## Ga3In3P2Sb4 in Cm
PET-OMAD-S (machine-learned potential) results
shear modulus (Hill average): 23.30 GPa
Young's modulus (Hill average): 60.56 GPa
Poisson's ratio (Hill average): 0.300
Vickers hardness (empirical estimate): 3.518 GPa
longitudinal speed of sound in a polycrystal: 3.883 km/s
transverse speed of sound in a polycrystal: 2.077 km/s

## Mg2Hg3ZnS6 in P3m1, using the Cd2Hg3ZnS6 cell parameters
PBEsol results
theoretical smallest direct gap: 0.405 eV

## TaVS2Se2 in R3m
rev-vdW-DF2 results
density: 6.462 g/cm³
mean distance to the nearest neighbour: 2.460 Å
lattice constant a: 3.321 Å
lattice constant c: 36.63 Å
mean distance from the V site to its 6 nearest neighbours: 2.443 Å

## BaCuPS4 in I-4
SevenNet-l3i5 (machine-learned potential) results
volume: 26.8 Å³/atom

## CrPt5 in P4/mmm
PBEsol+DMFT results
largest lasting moment of a d shell in the paramagnet: 2.869 μB
largest instantaneous moment of a d shell: 3.281 μB

## BaCoBi2 in Cmcm, ferromagnetic
r2SCAN results
lattice constant a: 4.998 Å
lattice constant b: 18.65 Å
lattice constant c: 5.049 Å
density: 8.668 g/cm³
mean distance to the nearest neighbour: 2.874 Å

## ordered RbPt2Se0.5S2.5 in Cm
PBEsol results
mean electron effective mass: 0.45 m_e

## Nb4Au in Fmmm, uniaxial strain ε = +2.4% along [001]
PET-OMAD-S (machine-learned potential) results
volume: 17.4 Å³/atom